Within DFT (r2SCAN), Ga$_3$Ni$_2$Ru (space group P4/mmm) is found to have a perceptual lightness L* of 75, a redness (a*) of -1, a b* value of 8 and a colour coordinate C* (CIELAB) of 8.